Computed values

Calculations on an N atom (bonded to 2 C and Hf; one of 2 alike) of intact adsorbed Hf(NMe2)4 on clean GaAs(110) surface (surface coverage 0.74 nm⁻²) with HSE06 ΔSCF on r²SCAN+rVV10 geometries (remark: its lab check passed, but had no case like this) yield a core-level N 1s binding energy (from the vacuum level of the adsorbate-free surface, calibrated to one measured line) of 403.14 eV. Calculations on the 12 O atoms (those within 4 Å of the defect) at an O vacancy holding one H (charge +1; as H on metal; the missing O was bonded to 3 In and 1 Ga; nearest metals In at 2.0 Å, In at 2.1 Å, Ga at 2.4 Å, In at 2.6 Å and In at 3.8 Å) in amorphous InGaO_x (In/Ga = 1/1) with r2SCAN meta-GGA (remark: not checked against measurements; a learned potential made the glass; without the cell's charged background, about 0.2 eV higher per unit of positive charge) yield a mean initial-state O 1s binding-energy shift (relative to the same atoms without the defect) of 0.14 eV. Calculations on the band of the O-C stretch of CH3 bonded to O (mixed with the symmetric Hf-O stretch of O bonded to C and Hf; the higher in wavenumber of 2 such; one mode per cell) at the reacting site after the step Si-H* + Hf(OMe)4 → Si-Hf(OMe)3* + MeOH on Si(100)-(2×1), with one H on each dimer atom (1.2 nm² cell) with DFT (PBEsol) (remark: not checked against measurements; the product may have lower forms) yield an infrared intensity (per cell, field normal to the surface) of 97 km/mol. With r²SCAN on r²SCAN+rVV10 geometries, we obtain for reacted Al(NMe2)3 (turned into C6H20AlN3 (with H2 from the slab, on O)) on OH-terminated α-quartz SiO2(0001) with 9.7 OH nm⁻² as geminal silanols (surface coverage 0.70 nm⁻²) (remark: other products may be lower) a shift of the vacuum level by the adsorbate (relative to the adsorbate-free surface) of -1.52 eV. Calculations on the dissociation of adsorbed N2H4 into 2 adsorbed NH2 on Mo(321) with 1.2 preadsorbed C6H6 per nm² (surface cell area 1.67 nm²) with rev-vdW-DF2 (remark: not checked against measurements) yield a reaction energy (each species adsorbed separately) of -3.53 eV. Calculations on an O atom (bonded to 3 Ga; 3.76 Å from the defect) at interstitial H (charge +1; as a hydroxyl; nearest metals Ga at 2.5 Å, Zn at 2.6 Å, Zn at 2.7 Å, Ga at 2.8 Å and Zn at 3.0 Å) in amorphous Ga-Zn oxide (Ga:Zn = 1:2) with r2SCAN meta-GGA (remark: not checked against measurements; a learned potential made the glass; includes a lasting rearrangement of the glass; without the cell's charged background, about 0.2 eV higher per unit of positive charge; with the core hole its sign may differ) yield an initial-state O 1s binding-energy shift (relative to its element's mean in the defect-free film) of 0.10 eV and an initial-state O 1s binding-energy shift (relative to the same atom without the defect) of -0.07 eV. With r²SCAN on HSE06 geometries, we obtain for the Ga_Ti–H_i pair in rutile titanium dioxide (charge -1, spin 1/2, about C1 symmetry, nucleus: Ti with 6 O at 1.86 to 2.05 Å, 2.88 Å from the atom with the most spin) (remark: hardly checked against measurements for such a metal; the orbital term is left out, and may be large; in a test radical the isotropic part was over 25% off the all-electron value) an axial ⁴⁷Ti hyperfine coupling b (A∥ = a + 2b) of -1.44 MHz. Calculations on a shorted capacitor of wurtzite Al0.67Sc0.33N (0001) between Ti-ended TiN(111) electrodes (8 cation planes thick, ordered alloy with zigzag chains of the rarer cation, rock-salt TiN strained to fit the film, abrupt single-domain model, with Sc in place of all the outermost cations at its top interface, polarized toward the top interface) with PBEsol with a finer k-mesh on r²SCAN+rVV10 geometries (remark: the same calculation in HSE06 missed its lab check; the electrode is strained by up to 5.6%) yield an electron barrier (interface that the polarization points away from) of 0.38 eV, an electron barrier (interface that the polarization points toward) of 1.18 eV, a hole barrier (interface that the polarization points away from) of 2.43 eV and a hole barrier (interface that the polarization points toward) of 1.64 eV. With r²SCAN+rVV10//rev-vdW-DF2, we obtain for the dissociation of adsorbed SiI3OCH3 into adsorbed SiI2OCH3 and adsorbed I on the Si-terminated (021) surface of ZrSi2 (c < a < b setting) (remark: the same calculation in rev-vdW-DF2 missed its lab check) an activation barrier from the adsorbed reactant of 0.15 eV and an energy of the transition state relative to the gas-phase reactant of -0.66 eV. With DFT (PBEsol), we obtain for W diffusion along the (21-31) twin boundary in hcp Ru (remark: the same calculation in r2SCAN missed its lab check) a segregation energy from its most stable site in bulk Ru (negative if bound) of -0.27 eV. With r²SCAN+rVV10//rev-vdW-DF2, we obtain for the reaction Ir(C2H4)2(Cp)* + O* → Ir(C2H4)2* + cyclo[CH(O)CHCHCHCH]* on Ir(211) (remark: this method puts whole depositions too far uphill; an adsorbate's ring lies on the surface, and has nearly left its metal) a reaction energy (each species adsorbed separately) of 0.08 eV. With ωB97M-V//ωB97X-D3(BJ), we obtain for the gas-phase dissociative electron attachment e⁻ + AsMe2(OtBu) → AsMe(OtBu)⁻ + CH3 (remark: not checked against measurements) a thermochemical threshold energy at 0 K of 1.94 eV.